First-principles data

## Mo(PhEt)2 adsorbed on Mo(321), PhEt: ethylbenzene
optB88-vdW//rev-vdW-DF2 results
remark: the same calculation in rev-vdW-DF2 missed its lab check on binding energies
harmonic-oscillator adsorption free energy at 10 Pa, 200 °C: -4.28 eV
harmonic-oscillator adsorption free energy at 10 Pa, 300 °C: -3.99 eV
harmonic-oscillator adsorption free energy at 10 Pa, 400 °C: -3.71 eV

## adsorbed MoOBr2 on the Mo–Si-terminated t-MoSi2(110) surface (t = tetragonal)
r²SCAN+rVV10//rev-vdW-DF2 results
remark: the same calculation in rev-vdW-DF2 missed its lab check on binding energies
harmonic-oscillator adsorption free energy at 10 Pa, 200 °C: -3.30 eV
harmonic-oscillator adsorption free energy at 10 Pa, 300 °C: -2.98 eV
harmonic-oscillator adsorption free energy at 10 Pa, 400 °C: -2.67 eV

## N2H4(ads) on Rh(111)
optB88-vdW//rev-vdW-DF2 results
remark: the same calculation in rev-vdW-DF2 missed its lab check on binding energies
harmonic-oscillator adsorption free energy at 10 Pa, 200 °C: -0.24 eV
harmonic-oscillator adsorption free energy at 10 Pa, 300 °C: 0.01 eV
harmonic-oscillator adsorption free energy at 10 Pa, 400 °C: 0.26 eV

## Al(CH3)Cl2(ads) on Ru(0001)
RPBE//rev-vdW-DF2 results
remark: the same calculation in rev-vdW-DF2 missed its lab check on binding energies; a bond is so stretched that an adsorbate may be little more than its pieces; some starts fell apart, so it may be short-lived
harmonic-oscillator adsorption free energy at 10 Pa, 200 °C: 0.27 eV
harmonic-oscillator adsorption free energy at 10 Pa, 300 °C: 0.53 eV
harmonic-oscillator adsorption free energy at 10 Pa, 400 °C: 0.78 eV